1. isolated neutral Y–Ir diatomic system, lowest unrestricted SCF solution located: scalar-relativistic r2SCAN (remark: spin-contaminated, so the true ground state's may differ) net number of unpaired spins (0.35 Å apart) 2, net number of unpaired spins (0.8 Å apart) 0.00
2. gas-phase reaction SiCl(CH3)3 + cyclo[CH2SiH2CH2SiH2] → Si(CH3)3(CH2SiH2CH2SiH2Cl), second reactant: a molecular model of a carbosilane ring of two Si; surface modeled: a low-k organosilicate: ωB97X-D3(BJ) Si-Cl distance (broken bond, in the product) 4.14 Å, Si-Cl Mayer bond order (broken bond, in the product) 0.00, Si-C distance (new bond in the product) 1.88 Å, Si-C Mayer bond order (new bond in the product) 1.02, Si-Cl distance (new bond in the product) 2.07 Å, Si-Cl Mayer bond order (new bond in the product) 1.09
3. interstitial oxygen in low-density amorphous InGaZnO4 (4.75 g/cm³), charge -2, as an oxide ion, with O bonded to Ga at 2.06 Å, In at 2.10 Å, In at 2.28 Å, In at 2.32 Å: r²SCAN (remark: a learned potential made the glass) highest harmonic wavenumber of the defect's atoms, with the host held 534 cm-1, Bader charge of that O -1.28 e
4. reaction WClBr2(g) → WClBr(g) + Br(g): r2SCAN-D4//ωB97X-D3(BJ) (remark: not checked against measurements; a ground state's spin is unsure) bond dissociation energy at 0 K 3.90 eV
5. Si(111) with 100% of its topmost atoms present as Si–H (one H each), band of the Si-H stretch of SiH bonded to three Si (9 modes per cell), A_cell = 1.2 nm²: PBEsol (remark: not checked against measurements; rough, from few k-points) infrared intensity (per cell, summed over both in-plane directions) 0.0 km/mol
6. the gas-phase dissociative ionization e⁻ + InMe3(PMe3) → InMe2(PMe3)⁺ + CH3 + 2 e⁻: r2SCAN-D4//ωB97X-D3(BJ) (remark: not checked against measurements) thermochemical threshold energy at 0 K 7.34 eV
7. alpha-alumina (R-3c), interstitial H, charge 0, spin 1/2, about S6 symmetry, nucleus: Al with 6 O at 1.85 to 1.98 Å, 2.77 Å from the atom with the most spin, mean of 6 alike: PBEsol on HSE06 geometries (remark: this charge is never the stable one; the isotropic part lacks core polarization) isotropic ²⁷Al hyperfine coupling a -2.59 MHz, axial ²⁷Al hyperfine coupling b (A∥ = a + 2b) 0.66 MHz
8. isolated neutral As–Lu diatomic system, lowest electronic state found, head-on collision, vs. center-of-mass energy: scalar-relativistic ωB97M-V (remark: not checked against measurements) distance of closest approach (at 1000 eV) 0.665 Å, distance of closest approach (at 3000 eV) 0.4879 Å